Relaxed structures from a DFT study of the recoil ejection of GaF from the surface of a rearranged form of bare β-Ga2O3(010), then modified (O replaced by 2 F: 0.7 per nm²)

They can include metastable forms, forms that only their symmetry keeps from distorting, and reference structures, such as a clean host or a free molecule. Many lattices were held, and may come from another functional. Learned potentials proposed many of the starting structures, and made any amorphous part.

A slab (2 F, 48 Ga and 71 O atoms), relaxed in r2SCAN with the first 40 atoms held:
121
Lattice="11.595 0 0 -2.9132 11.8541 0 0 0 23.2" pbc="T T F"
O 1.456 0.069 2.014
O 7.253 0.069 2.014
O 1.499 3.641 2.036
O 7.296 3.641 2.036
O 4.134 3.983 2
O 9.931 3.983 2
O -1.263 7.878 2
O 4.535 7.878 2
O 1.372 8.219 2.036
O 7.17 8.219 2.036
O 1.416 11.791 2.014
O 7.213 11.791 2.014
Ga 1.415 1.8 2.404
Ga 7.213 1.8 2.404
Ga -0.049 4.481 2.366
Ga 5.748 4.481 2.366
Ga 2.92 7.38 2.366
Ga 8.718 7.38 2.366
Ga 1.456 10.06 2.404
Ga 7.253 10.06 2.404
Ga 4.34 0.983 3.488
Ga 10.137 0.983 3.488
Ga 3.006 4.064 3.47
Ga 8.803 4.064 3.47
Ga -0.135 7.796 3.471
Ga 5.663 7.796 3.471
Ga -1.469 10.877 3.488
Ga 4.329 10.877 3.488
O 0.099 5.854 3.574
O 5.896 5.854 3.574
O 2.772 6.006 3.574
O 8.57 6.006 3.574
O 0.068 2.008 3.723
O 5.866 2.008 3.723
O 2.818 2.07 3.684
O 8.616 2.07 3.684
O 0.053 9.79 3.684
O 5.85 9.79 3.684
O 2.803 9.852 3.723
O 8.6 9.852 3.723
O 4.31 0.034 5.128
O 10.109 0.008 5.102
O 7.375 3.89 5.137
O 4.163 4.08 5.086
O 9.934 4.144 5.148
O -1.329 7.772 5.066
O 4.482 7.762 5.082
O 7.087 7.958 5.137
O -1.441 11.831 5.129
O 4.381 11.844 5.118
Ga 1.369 1.909 5.236
Ga 7.158 1.921 5.201
O 1.564 3.893 5.159
Ga 0.001 4.912 5.207
Ga 5.801 4.895 5.189
Ga 2.853 6.922 5.211
Ga 8.639 6.915 5.217
O 1.293 7.976 5.153
Ga 7.322 9.937 5.184
Ga 1.535 9.965 5.192
Ga 10.172 1.025 6.634
O 8.632 2.072 6.65
Ga -0.191 7.834 6.577
Ga 5.619 7.771 6.63
O 0.105 9.806 6.633
O 5.877 9.785 6.608
Ga 4.345 1.081 6.671
O 5.969 1.919 6.701
O 0.134 1.963 6.713
O 2.768 2.063 6.652
Ga 3.043 4.021 6.659
Ga 8.798 4.1 6.745
O 0.072 5.947 6.728
O 5.85 5.882 6.717
O 2.761 9.907 6.679
O 8.558 9.866 6.67
Ga -1.479 10.835 6.688
Ga 4.331 10.839 6.67
O 2.831 5.944 6.756
O 8.662 6.017 6.821
Ga 7.244 9.915 8.031
Ga 7.297 1.925 8.082
O 4.294 3.823 8.132
O 4.427 8.007 8.145
O -1.337 8.076 8.142
Ga 1.483 9.979 8.06
O 7.21 11.808 8.133
O 4.37 0.024 8.2
O 7.262 0 8.236
O 7.381 3.797 8.153
O 10.115 3.993 8.223
O 7.082 8.032 8.208
O -1.466 11.831 8.24
Ga 1.222 1.913 8.281
O 1.588 3.82 8.299
Ga 5.858 4.838 8.28
Ga 0.127 4.965 8.297
Ga 2.919 6.947 8.341
O 1.403 8.082 8.32
Ga 8.682 7.06 8.373
Ga 2.927 0.034 9.39
Ga 5.823 11.742 9.393
F -0.232 2.003 9.619
O 5.826 6.005 9.638
Ga -0.096 8.116 9.583
O 8.483 1.717 9.709
O 2.579 1.836 9.692
Ga 3.157 3.758 9.684
O 2.868 5.782 9.706
O -0.011 6.152 9.678
Ga 5.636 7.979 9.671
O 0.39 10.038 9.684
O 6.225 9.966 9.69
Ga 9.775 3.06 9.828
O 8.598 6.496 10.056
Ga 10.095 5.853 10.766
Ga 4.386 5.885 10.899
O 4.097 4.107 11.22
O 10.054 4.121 11.247
O 4.678 7.673 11.208
F -0.845 7.771 11.297
